Simulation summary

When TiPdGe (P-62m, No. 189) is calculated with r2SCAN-L (remark: doubtful: the average over energy may be far from the value at the Fermi level itself, and can even change the other way), the density of electronic states g(E) within roughly 0.4 eV on either side of the Fermi level is 0.631 states/eV per atom.